{"formula": "tetragonal BaO3Ti", "case": "Na on the Ti site", "xc": "DFT-HSE06", "remark": "the perfect host is probably unstable at 0 K", "Δr(Na) from the lattice site, q = +1 [Å]": 0.11}